Simulation summary

| compound | space group | theory | electrons per atom (filled shells, Cu 3d) | band centre from the valence band top (filled shells, Cu 3d) [eV] | electrons per atom (filled shells, P 3p) | band centre from the valence band top (filled shells, P 3p) [eV] | electrons per atom (filled shells, O 2p) | band centre from the valence band top (filled shells, O 2p) [eV] |
|---|---|---|---|---|---|---|---|---|
| Na2CuP2O7 | P21/c | r2SCAN+U | 9.2 | -3.06 | 1.1 | -5.11 | 5.1 | -2.80 |